a-In-Ga-O (cation ratio In:Ga = 2:1), O atom (bonded to 2 In and 1 Ga; 3.26 Å from the defect) at an O vacancy holding one H (charge -1; as H on metal; the missing O was bonded to 2 In and 2 Ga; nearest metals In at 1.9 Å, Ga at 1.9 Å, Ga at 2.1 Å, In at 2.6 Å and Ga at 3.5 Å) by LAK on r2SCAN geometries (remark: such values missed their lab check; a learned potential made the glass; metals trap two of the electrons, and in HSE06 such forms are almost never as stable as charge +1) → oxygen-17 quadrupolar coupling C_Q 5.17 MHz
a-Ga-Zn-O (cation ratio Ga:Zn = 1:5), O atom (bonded to 4 Zn at 1.91 to 2.03 Å), quenched structure 3, no defects by DFT-r2SCAN (remark: such values missed their lab check; a learned potential made the glass; the sign means little, as η is near 1) → oxygen-17 quadrupolar coupling C_Q 2.12 MHz, electric field gradient asymmetry parameter 0.96